Calculated properties

Compound  Symmetry  Method  Remark  Enthalpy of mixing ΔH_mix from the P42/nmc end members HfO2 and SnO2 [meV per atom]
HfSnO4  I4_1/a  HSE06  doubtful: the cell and its end members may not have kept one structure  -25.42